Calculated properties

Compound; Symmetry; Functional; Result
Sc3BO6; No. 36; r²SCAN; "avg. Bader charge (Sc) 2.10 e; avg. Bader charge (B) 2.41 e; avg. Bader charge (O) -1.45 e"
MnCrNbTi; No. 216; r²SCAN; "avg. Bader charge (Ti) 1.16 e; avg. Bader charge (Nb) 0.31 e; avg. Bader charge (Cr) -0.46 e; avg. Bader charge (Mn) -1.01 e"